Simulation summary

Ca2Nb2O7 (space group C2/m) by DFT (PBEsol) (remark: doubtful) => me* 2.41 m0
monoclinic Al1 Na2 Sc1 Se4 (space group P2/m) by DFT-LDA => me* 0.43 m0
monoclinic Bi1 S1 Sb1 Se2 (space group Pm) by rVV10 (remark: doubtful: the gap is so narrow that the bands may be inverted) => me* 0.20 m0
orthorhombic Cs1 H3 Na2 (space group Immm) by TPSS => me* 0.52 m0